formula, space group, case, theory, remark, result
Hf2ZrSi2N5, "I4/mmm, tetragonal", -, PET-OMat-S (machine-learned potential), without LO-TO splitting, top zone-centre optical mode 600 cm^-1
ordered CdTe0.5Se0.5, "P-4m2, tetragonal", biaxially strained by -1.5% in the (001) plane, CHGNet 0.3.0 (machine-learned potential), -, lowest zone-center optical phonon frequency (negative if imaginary) 26.65 cm^-1
ordered Ga0.5Al0.5N, "R3m, rhombohedral", -, PET-OMat-S (machine-learned potential), -, ΔH_f -1.0 eV atom⁻¹
ordered SnS0.25Se0.5Te0.25, "Pm, monoclinic", -, r²SCAN+rVV10, -, ΔH_f -0.4 eV atom⁻¹
LuBiAl2O6, "P4/mmm, tetragonal", at 5 GPa, revPBE, -, calculated energy band gap 2.9 eV
Ga3PSb2, "P3m1, trigonal", -, PBEsol+D3(BJ), doubtful: it includes the strain energy of another functional's geometry, ΔH_f -0.1 eV atom⁻¹
ordered PbSi1.5Ge0.5C2, "P3m1, trigonal", "+1.5% biaxial strain in (0001), no Poisson relaxation", r²SCAN+rVV10, -, density of electronic states g(E) within roughly 0.2 eV on either side of the Fermi level 0.155 states/eV per atom
SrCeO3 (strontium cerate), "P3m1, trigonal", biaxially strained by -1% in the (0001) plane, DFT-PBE, doubtful, hole effective mass (harmonic mean over directions) 3.637 m_0